Formula & Symmetry & Case & Theory & Calculated smallest direct gap [eV] & experiment \\
\hline
SrCuInSe3 & P21/m & (001) surface, 17.0 Å film & HSE12 & 1.356 & - \\
Mg$_2$GeO$_4$ (001) surface & #70 & film thickness 8.1 Å & r²SCAN+D3(BJ)-ATM & 3.586 & Mg2GeO4 (spinel, Fd-3m): optical gap = 5.1 eV (film, spectroscopic ellipsometry) \\